Computed values

Task: estimate the hybrid DFT (HSE06) result for the (100) surface of Ta-Ga-Al compound TaGa<sub>2</sub>Al (I4/mmm, #139) (15.2 Å film) (remark: doubtful: it includes the strain energy of another functional's geometry).
Answer: γ<sub>surf</sub> 1.77 J/m²

Task: estimate the r2SCAN+D3(BJ) result for Hf2TiSnS8 (C2/m).
Answer: atomic volume 21.9 A^3/atom

Q: What does DFT-PBEsol give for the (110) surface of pyrite PdN2 (Pa-3) (6.9 Å film) (remark: doubtful: a label or description may not fit the structure that was computed)?
A: The vertical distance between the film's topmost and bottommost nuclei is 10.72 Å.

Task: estimate the PET-OMat-S (machine-learned potential) result for Cs1 Nb1 Se3 Te1 Tl2 (Cm, #8).
Answer: ΔH<sub>f</sub> -0.73 eV per atom

Task: estimate the DFT (r2SCAN) result for the S<sub>Te</sub> defect (site 2 of 5) in Mo3 Se3 Te5 W1 (P1, #1) (1 in 10) (remark: doubtful: it includes the strain energy of another functional's geometry).
Answer: substitutional energy -1.06 eV

Q: What does SevenNet-l3i5 (machine-learned potential) give for the V<sub>W</sub>[0] defect (8-fold site) in Cl17 P1 W6 (Imm2, #44) (24-atom cell, from the pure elements) (remark: doubtful: it includes the strain energy of another functional's geometry)?
A: The ΔE<sub>f</sub> is 1.84 eV.

Task: estimate the HISS result for the (11-20) surface of HfTa<sub>2</sub>NbC<sub>4</sub> (hafnium tantalum niobium carbide) (R3m, #160) (4.8 Å film).
Answer: electronic DOS in a window of about ±0.2 eV centered on the Fermi energy 0.300 states/eV per atom

Q: What does r2SCAN+SOC give for the Zr-Zn-In compound Zr<sub>2</sub>ZnIn (I4/mmm, #139)?
A: The electronic DOS in a window of about ±0.2 eV centered on the Fermi energy is 0.713 states/eV per atom and the Fermi velocity averaged over the Fermi surface is 4.254 10⁵ m/s.